Simulation summary

bare Cu(111) slab, reaction C6H5S* + H2 → PhSH + H* at a full inhibitor layer of benzenethiol (bound by PhSH → C6H5S* + ½ H2; 5.4 per nm²), 1.48 nm² periodic slab model by rev-vdW-DF2//r2SCAN+rVV10 (remark: r2SCAN+rVV10 missed its lab check on layers' densities and losses; a higher saddle may lie on the way) → E_TS − E(separated reactants) 0.99 eV, largest E_a from a path minimum 0.61 eV
bare W(110) slab, reaction HfCpCl3 → Hf(C5H5)Cl2* + Cl* (HfCpCl3 = trichloro(cyclopentadienyl)hafnium) at a full inhibitor layer of butanethiol (bound by BuSH → C4H9S* + ½ H2; 6.1 per nm²), 10 Pa gas pressure, 1.48 nm² cell by transition-state theory on rev-vdW-DF2//r2SCAN+rVV10 (remark: not checked against measurements; from a constrained structure, not a true saddle; its electronic state is in doubt; the final products' energy is unknown; with estimated vibrations) → lg(r_net / s⁻¹) per site, competing pathways excluded, T = 150 °C -66.5, lg(r_net / s⁻¹) per site, competing pathways excluded, T = 250 °C -54.2, lg(r_net / s⁻¹) per site, competing pathways excluded, T = 350 °C -45.7
bare TiN(100) surface, reaction [C6H5S]* + MoCl5 → Cl* + [C6H5S]MoCl4* at a full inhibitor layer of benzenethiol (bound by PhSH → C6H5S* + ½ H2; 2.8 per nm²), 1.78 nm² periodic slab model by optB88-vdW//r2SCAN+rVV10 (remark: not checked against measurements) → ΔE_r for non-interacting reactants going to non-interacting products 0.35 eV
a-HfO2 with an OH site density of 6.7 sites/nm², reaction O-H* + ZnEt2 → O-ZnEt* + C2H6 (ZnEt2 = diethylzinc) at a full inhibitor layer of aniline (bound by aniline + OH* → C6H6N* + H2O; 4.2 per nm²), 10 Pa gas pressure, 1.19 nm² cell by transition-state theory on optB88-vdW//r2SCAN+rVV10 (remark: not checked against measurements; one patch of a glass that a learned potential made; with estimated vibrations) → Arrhenius activation energy of the reaction from the adsorbed state at 250 °C 1.28 eV, base-10 logarithm of the unimolecular rate constant from the adsorbed state in s⁻¹ at 250 °C -1.3, log10 of the reverse rate constant in s⁻¹ at 250 °C -5.6, log10 of the reaction probability per surface collision at 250 °C -12.7
amorphous Al2O3 with a surface F density of 7.2 nm⁻², bis(cyclopentadienyl)ruthenium adsorbed, 1.11 nm² periodic slab model by transition-state theory on HSE06-D3(BJ)//r2SCAN+rVV10 (remark: not checked against measurements; one patch of a glass that a learned potential made; the slab has a lower form) → activation energy for molecular desorption from the Arrhenius equation at 250 °C 0.97 eV, log10 of the rate coefficient for molecular desorption in s⁻¹ at 150 °C 5.1, log10 of the rate coefficient for molecular desorption in s⁻¹ at 250 °C 7.3, log10 of the rate coefficient for molecular desorption in s⁻¹ at 350 °C 8.8, log10 of the rate coefficient for molecular desorption in s⁻¹ at 450 °C 9.8
amorphous Si3N4 with 4.3 NH2 and 4.3 NH per nm², carrying the product of N-H* + MoO2(acac)2 → N-MoO2(acac)* + Hacac, H2 adsorbed, 2.33 nm² periodic slab model by HSE06-D3(BJ)//r2SCAN+rVV10 (remark: not checked against measurements; one patch of a glass that a learned potential made; the precursor's own reaction is doubtful; the reference surface relaxed to a lower form; the slab has a lower form) → energy change on adsorption of the intact molecule (negative if bound) -0.08 eV
methylated amorphous SiO2 (a model of SiOCH), with 2.8 Si-CH3 and 1.4 OH per nm², carrying the product of O-H* + Mo(PhEt)2 → O-Mo(PhEt)(PhEt·H)*, H2 adsorbed, 1.45 nm² periodic slab model by transition-state theory on HSE06-D3(BJ)//r2SCAN+rVV10 (remark: not checked against measurements; one patch of a glass that a learned potential made; the precursor's own reaction is doubtful; the slab may have a lower form) → log10 of the rate coefficient for molecular desorption in s⁻¹ at 150 °C 12.9, log10 of the rate coefficient for molecular desorption in s⁻¹ at 250 °C 12.9, log10 of the rate coefficient for molecular desorption in s⁻¹ at 350 °C 12.9, log10 of the rate coefficient for molecular desorption in s⁻¹ at 450 °C 12.9
bare Ru(0001) slab, reaction Co(CO)3(NO) → Co(CO)3* + NO* at a full inhibitor layer of (dimethylamino)trimethylsilane (bound by SiMe3(NMe2) → SiC5H14N* + ½ H2; 1.9 per nm²), 1.57 nm² periodic slab model by rev-vdW-DF2//r2SCAN+rVV10 (remark: not checked against measurements; from a constrained structure, not a true saddle; the inhibitors move aside, over an unknown barrier; the top may be a constrained point on the way into the layer) → E_TS − E(separated reactants) 0.56 eV, increase in TS energy caused by the inhibitor, relative to the uninhibited surface, each at its best site 3.67 eV
bare Mo(110) slab, H2 adsorbed on a full inhibitor layer of benzenethiol (bound by PhSH → C6H5S* + ½ H2; 2.0 per nm²), 10 Pa gas pressure, 1.54 nm² cell by transition-state theory on optB88-vdW//r2SCAN+rVV10 (remark: r2SCAN+rVV10 missed its lab check on layers' densities and losses; includes a rearrangement of the surface) → log10 of the equilibrium fractional coverage of the molecular (non-dissociated) precursor state at 250 °C, ignoring its reactions -8.7
Si(100)-(2×1), with one NH2 and one H on each dimer, and every NH2 on the same side of the row, reaction N-H* + MoO2Cl2 → N-MoO2Cl* + HCl at a full inhibitor layer of butanethiol (bound by BuSH + NH2* → C4H9S* + NH3; 3.4 per nm²), less one molecule per cell,, 1.18 nm² cell, gas at 10 Pa by transition-state theory on rev-vdW-DF2//r2SCAN+rVV10 (remark: not checked against measurements; an unconfirmed saddle; with estimated vibrations) → Arrhenius activation energy of the reaction from the adsorbed state at 400 °C 1.25 eV, base-10 logarithm of the unimolecular rate constant from the adsorbed state in s⁻¹ at 400 °C 3.9, log10 of the reaction probability per surface collision at 400 °C -6.2
distorted bare cubic TaN(100) surface, reaction Ru(chd)(CO)3 → Ru(chd)(CO)2* + CO* (Ru(chd)(CO)3 = tricarbonyl(1,3-cyclohexadiene)ruthenium), 1.54 nm² periodic slab model by rev-vdW-DF2//r2SCAN+rVV10 (remark: r2SCAN+rVV10 missed its lab check on barriers; a structure isn't fully relaxed; its electronic state is in doubt; the ideal slab's distortion is peculiar to this cell; the saddle may be that of another motion) → activation barrier from the adsorbed state 0.69 eV, E_TS − E(separated reactants) -2.05 eV
OH-terminated a-MoO3 (4.1 OH/nm²) as a model for molybdenum native oxide, reaction O-H* + Ru(EtCp)2 → O-Ru(EtCp)* + EtCpH (Ru(EtCp)2 = bis(ethylcyclopentadienyl)ruthenium) at a full inhibitor layer of pyridine (bound by pyridine → C5H4N* + H*; 2.0 per nm²), less one molecule per cell,, 10 Pa gas pressure, 1.46 nm² cell by transition-state theory on r2SCAN+rVV10 (remark: not checked against measurements; a structure isn't fully relaxed; from a constrained structure, not a true saddle; one patch of a glass that a learned potential made; with estimated vibrations) → Arrhenius activation energy of the reaction from the adsorbed state at 250 °C 1.09 eV, log10 of the forward prefactor in s⁻¹ at 250 °C, with the adsorbed state as the initial state 13.2, base-10 logarithm of the unimolecular rate constant from the adsorbed state in s⁻¹ at 250 °C 2.8, log10 of the reverse rate constant in s⁻¹ at 250 °C 11.5, log10 of the reaction probability per surface collision at 250 °C -10.6